We ran r²SCAN on ScBiS3 [#62] and found that its electronic part of the relative permittivity (ε_el) is 9.75, its frequency of the lowest Γ-point optical mode is 28 cm^-1 and its highest zone-centre phonon wavenumber with the longitudinal-optical (LO) correction is 367 cm^-1.